the aqueous cleavage of the Si-O bond of Si(OH)3-OB(OH)3⁻ (a cluster model of borosilicate glass) by F⁻ with NH4⁺ (1 M pre-complexed etchant, +3 explicit H2O, associative route) was studied in LC-ωPBE-D3(BJ)/SMD//B3LYP-D4 (remark: this method missed its lab check), where its ΔG of the reactant complex vs. separated reactants (25 °C) equals 8.0 kJ/mol, its ΔG‡(TS1) vs. separated reactants (Si–F formation, 25 °C) equals 52.9 kJ/mol, its ΔG of the first intermediate (adduct) vs. separated reactants at 25 °C equals 40.6 kJ/mol, its ΔG of the second intermediate vs. separated reactants (adduct, 25 °C) equals 44.3 kJ/mol, its free energy at 25 °C of the third activated complex (cleavage of the Si-O bond) with the separated reactants taken as zero equals 54.9 kJ/mol and its product-complex free energy at 25 °C, referenced to the free reactants equals 35.4 kJ/mol.
the breaking of the Sn-O bond in a cluster model of SnO, Sn(OH)-OSnOH, on reaction with HF2⁻ in the aqueous phase (3 additional explicit water molecules, 1 M etchant, pathway in which the metal first binds the incoming group) was studied in ωB97M-V/SMD//B3LYP-D4 (remark: this method missed its lab check; includes the metal's uptake of water; the metal may hold too few waters; forms with a further bridge, which can be much lower, were left out), where its ΔG of the reactant complex vs. separated reactants (25 °C) equals -70.8 kJ/mol, its G(TS1) − G(separated reactants) for Sn–F bond formation with H transfer at 25 °C equals -63.2 kJ/mol, its Gibbs free energy of the first intermediate (bond intact, new non-water ligand on the metal) relative to the separated reactants at 25 °C equals -94.2 kJ/mol, its free-energy barrier height of TS2 vs. free reactants (Sn–F made, Sn–O broken), 25 °C equals -78.4 kJ/mol, its ΔG(IM2) relative to isolated reactants (bond unbroken, new metal-bound group other than H₂O, T = 25 °C) equals -115.5 kJ/mol and its product-complex free energy at 25 °C, referenced to the free reactants equals -92.8 kJ/mol.